We ran r2SCAN+rVV10 on Tl₂CePuS₄ (P2/m, monoclinic) and found that its electron effective mass mn* (density of states) is 6.7 m_e, its conduction band effective density of states Nc at room temperature is 4.3e+20 per cm³, its energy difference from the first conduction band to the next with the same spin is 0.06 eV, its hole density-of-states effective mass is 27 m_e, its effective density of states for holes at room temperature is 3.6e+21 per cm³ and its energy separation to the next valence band of the same spin is 0.55 eV.